[r2SCAN-D4/SMD//B3LYP-D4] Si–N bond cleavage by OH⁻ at Si(OH)2-NH in the Si(OH)2NH(SiH2NH) ring (silicon nitride cluster model) in aqueous solution, 3 additional explicit H₂O, etchant at 1 mol L⁻¹, associative reaction path (remark: this method missed its lab check; in ωB97M-V/SMD it lies below a neighboring minimum, so is no barrier from that side): Gibbs energy of the second transition state relative to the separated reactants (Si-N breaks and 2 H transfers, 25 °C) = -15.1 kJ/mol
[r2SCAN meta-GGA] BaNi2P4 (barium nickel phosphide) (Immm), crystal structure from r²SCAN, cell edges a, b, c in order of increasing length: product ρλ of resistivity and mean free path (constant mean free path, along a) = 28.7 ×10⁻¹⁶ Ω m², product ρλ of resistivity and mean free path (constant mean free path, along b) = 17.1 ×10⁻¹⁶ Ω m², product ρλ of resistivity and mean free path (constant mean free path, along c) = 26.1 ×10⁻¹⁶ Ω m², product ρλ of resistivity and mean free path (constant mean free path, from the conductivity's mean over directions) = 22.8 ×10⁻¹⁶ Ω m²
[HSE06 hybrid DFT] ordinary Al–O bond in the vicinity of the interface of amorphous Al2O3 on amorphous In3GaZn2O8, 2.8 Å into the amorphous Al2O3 from interface 2, total charge 0, reaction: among the atoms of Al-O + HF, a step that breaks O-Al, Al-O, Al-O and O-H and forms Al-O, Al-O and O-H (remark: one path at one site in one model; not checked against measurements): reaction energy (final less initial state) = -0.47 eV
[a collision-limit estimate on r2SCAN-D4//PBE0-D3(BJ)] gas-phase reaction LaCp2I → LaCp2 + I (remark: not checked against measurements): log10 of an upper bound on the high-pressure rate constant in s⁻¹ (200 °C) = -27.0, log10 of an upper bound on the high-pressure rate constant in s⁻¹ (300 °C) = -19.5, log10 of an upper bound on the high-pressure rate constant in s⁻¹ (400 °C) = -14.3
[r2SCAN-D4/SMD//B3LYP-D4] reaction in water of the HF2⁻ anion with the silicon nitride model compound Si(OH)2F-NHSiH3 to break the Si–N bond, 3 additional explicit H₂O, etchant at 1 mol L⁻¹, associative reaction path (remark: this method missed its lab check; the change with temperature is unreliable; ωB97M-V's Si-N barriers are far below those from measured etch rates): log10 of the Eyring rate per bond in s⁻¹ (80 °C, 1 mol/L of etchant) = 7.4
[r2SCAN+rVV10] Cl-passivated Si(100)-2×1 with each dimer atom bonded to one Cl, reaction SiH4 → SiH3* + H* (opening one of the surface's Si-Si bonds), cell footprint 1.18 nm² (remark: this method missed its lab check on barriers): activation barrier (from the adsorbed state) = 2.27 eV, transition-state energy (relative to the separated reactants) = 2.14 eV
[r2SCAN+rVV10] AbA/CaC/AbA-stacked 3-layer WSe2, stacking listed bottom to top, anions in uppercase, symmetric dual-gate doping, electronic temperature 300 K, fixed atomic positions (remark: not checked against measurements; rough if the carriers fill a light pocket): Fermi level minus the valence band maximum with 3×10¹³ holes per cm² = -68 meV, Fermi level minus the valence band maximum with 1×10¹³ holes per cm² = -12 meV, Fermi level minus the valence band maximum with 0.3×10¹³ holes per cm² = 29 meV, Fermi level minus the conduction band minimum with 0.3×10¹³ electrons per cm² = -67 meV, Fermi level minus the conduction band minimum with 1×10¹³ electrons per cm² = -34 meV, Fermi level minus the conduction band minimum with 3×10¹³ electrons per cm² = 1 meV
[rev-vdW-DF2] *CH3CCHC(CH3)O → *CH3CCHCCH3 + *O on the Co/Si-terminated CoSi(100) facet: C-O distance in the transition state (breaking bond) = 2.10 Å, magnitude of the transition state's imaginary frequency (rigid slab) = 215 cm-1, net Bader charge on the adsorbate in the transition state = -2.06 e, zero-point correction to the forward barrier = -0.04 eV
[r2SCAN ΔSCF on r2SCAN+rVV10 geometries] adsorbate-free Cu (111) facet, B atom (bonded to 3 H, and to 3 Cu of the surface) of intact adsorbed BH3, adsorption density 1.14 nm⁻² (remark: not checked against measurements): core-level B 1s binding-energy shift (relative to B bonded to 3 H in gaseous BH3, after adding the adsorbate-free surface's work function) = -5.21 eV, initial-state part of the B 1s shift (relative to B bonded to 3 H in gaseous BH3, after adding the adsorbate-free surface's work function) = 0.03 eV, final-state (screening) part of the B 1s shift (relative to B bonded to 3 H in gaseous BH3, after adding the adsorbate-free surface's work function) = -5.24 eV
[HSE06-D3(BJ)//r2SCAN+rVV10] amorphous HfO2 with 6.7 OH per nm², reaction Ru(tmm)(CO)3 → Ru(tmm)(CO)2* + CO (Ru(tmm)(CO)3 = tricarbonyl(trimethylenemethane)ruthenium) at a full inhibitor layer of butylphosphonic acid (bound by BuPO3H2 + OH* → PC4H10O3* + H2O; 3.3 per nm²), less one molecule per cell,, 1.19 nm² cell (remark: not checked against measurements; one patch of a glass that a learned potential made): reaction energy (from the separated reactants to the adsorbed products) = 0.85 eV, reaction energy (from the separated reactants to the separated products) = 0.96 eV
[HSE06 on r2SCAN geometries] an extra Ru atom in amorphous Ta3N5, Fermi level at mid-gap (remark: not checked against measurements; a learned potential made the glass): most stable charge state = 2 e
[HSE06 band edges on the r2SCAN+rVV10 line-up] wurtzite Al0.67Sc0.33N(0001) film sandwiched between two Pt(110) electrodes under short-circuit boundary conditions, sharp-interface monodomain model, 8 cation planes, ordered supercell with zigzag minority-cation chains, Pt (fcc, Fm-3m) strained to the film's in-plane cell (remark: this method missed its lab check; the electrode is strained by up to 6.5%): electron barrier (interface that the polarization points away from) = 2.31 eV, electron barrier (interface that the polarization points toward) = 2.15 eV, hole barrier (interface that the polarization points away from) = 1.81 eV, hole barrier (interface that the polarization points toward) = 1.97 eV
[r2SCAN ΔSCF] amorphous-phase InGaZnO4, Zn atom (neighbours O at 1.95, 1.96 and 2.00 Å; H at 1.63 Å; nearest metal Ga at 2.95 Å; 1.63 Å from the defect) at an O vacancy holding two H (charge 0; as two H on metals; the missing O was bonded to 2 Ga and 1 Zn; nearest metals Ga at 1.9 Å, Zn at 2.1 Å, Ga at 2.5 Å, Ga at 3.1 Å and Zn at 3.4 Å) (remark: not checked against measurements; a learned potential made the glass): core-level Zn 2p binding-energy shift (relative to its element's mean in the defect-free film) = 0.04 eV
[r2SCAN meta-GGA] 2H-aluminium nitride, beryllium dopant on an aluminum site: unpaired electrons (charge 0) = 1, unpaired electrons (charge -1) = 0.0
[RPBE] Co_4 cluster on the clean Ta-terminated θ-TaN(0001) surface, lowest-energy structure found, unreacted with the surface (remark: the same calculation in r2SCAN+rVV10 missed its lab check; its magnetic state differs between methods): binding energy per atom against isolated adatoms (positive if bound) = -0.06 eV, energy to detach one atom as an isolated adatom = -0.12 eV, energy per atom relative to the bulk metal = -0.02 eV, binding energy per atom against free atoms (positive if bound) = 4.37 eV, energy to split into adsorbed clusters of 2 and 2 atoms = -0.06 eV
[optB88-vdW//rev-vdW-DF2] CHCHCHC adsorbed on the Al/Sc-terminated Al3Sc(111) surface (remark: the same calculation in rev-vdW-DF2 missed its lab check): formation energy (against CH4(g) and H2(g)) = 4.17 eV
[HSE06 on r2SCAN+rVV10 geometries] polar o-ZrO2 with 3.12% of the cations replaced by Sn, zero external stress, single Zr31SnO64 SQS cell, concerted ferroelectric switching via tetragonal geometry (remark: not checked against measurements): switching barrier = 39.4 meV per formula unit
[ωB97M-V//ωB97X-D3(BJ)] product complex of the gas-phase protolysis Rh(acac)(cod) + HI → Rh(cod)I + Hacac, singlet; Hacac: acetylacetone (enol), acac: acetylacetonate, cod: 1,5-cyclooctadiene (remark: not checked against measurements): enthalpy at 298 K relative to the separated reactants = -70.5 kJ/mol
[r2SCAN-D4/SMD//B3LYP-D4 with no outer waters] aqueous conversion of [Ce(NH3)(H2O)8]³⁺ (tricapped trigonal prismatic, doublet) to [Ce(NH3)(H2O)6]³⁺ (capped octahedral, doublet), water gained or lost referenced to the liquid (remark: not checked against measurements; Ce's f orbital was held fixed, which can move it by several kJ/mol): standard Gibbs energy change at 25 °C = 13.1 kJ/mol
[LAK on r2SCAN geometries] amorphous oxide with a metal composition of In:Ga:Zn = 1:2:1, O atom (bonded to 1 In and 2 Ga; 3.25 Å from the defect) (the higher in coupling of 2 such) at an O vacancy (charge +2; the missing O was bonded to 2 In and 1 Ga; nearest metals Ga at 2.0 Å, In at 2.0 Å, In at 2.9 Å, In at 3.4 Å and Ga at 3.5 Å) (remark: such values missed their lab check; a learned potential made the glass; includes a lasting rearrangement of the glass): quadrupole coupling C_Q of ¹⁷O = 5.90 MHz
[HSE06 (partly with r2SCAN force constants) + T-matrix and Boltzmann transport] rutile germanium oxide (P4_2/mnm), arsenic dopant on a germanium site, N_defect = 1e20 cm^-3, charge state +1, free-carrier scattering omitted (remark: the same calculation in r2SCAN missed its lab check on dopants that give free carriers; the change in the bonds probably reaches beyond the atoms calculated): mean phonon-defect scattering rate from the mass change alone (1.5 THz) = 0.00016 ns⁻¹, mean phonon-defect scattering rate from the mass change alone (2 THz) = 0.00053 ns⁻¹, mean phonon-defect scattering rate from the mass change alone (3 THz) = 0.0034 ns⁻¹, mean phonon-defect scattering rate from the mass change alone (4 THz) = 0.019 ns⁻¹, mean phonon-defect scattering rate from the mass change alone (6 THz) = 0.17 ns⁻¹, mean phonon-defect scattering rate from the mass change alone (8 THz) = 0.12 ns⁻¹
[rev-vdW-DF2] Ge_Al defect in the topmost plane of the Al-terminated (110) surface of Al3Ti: height of Ge above the clean surface's top atoms = -0.09 Å, displacement of Ge from the lattice site = 0.09 Å, distance from Ge to the nearest Al = 2.59 Å, distance from Ge to the nearest Ti = 2.75 Å, Bader charge of Ge = -1.42 e, largest displacement of a host atom = 0.05 Å
[r2SCAN on r2SCAN+rVV10 geometries] β-Si3N4(0001) surface with 6.0 NH2 and 6.0 NH groups per nm², N atom (in C6H19HfN4; bonded to 2 H and N; accepting an H bond from N) of the adsorbed product of the step N-Hf(NEtMe)3* + N2H4 → N-Hf(NEtMe)2(NHNH2)* + HNEtMe (earlier: Hf(NEtMe)4 binds at N-H and loses NEtMe as HNEtMe), adsorption density 0.67 nm⁻² (remark: the product may have lower forms): Bader charge of N (ground state) = -0.81 e, Bader charge of N (with the core hole, counting its charge) = -0.92 e, adsorbate's gain of Bader electrons with the core hole (which overstates the charge transfer) = 0.16
[ωB97M-V//ωB97X-D3(BJ)] gaseous Bi(OtBu), name: (tert-butoxo)bismuth (remark: not checked against measurements): vertical ionization energy = 7.38 eV, adiabatic ionization energy = 7.32 eV, vertical electron affinity = 1.09 eV, adiabatic electron affinity = 1.31 eV, anion vertical detachment energy = 1.32 eV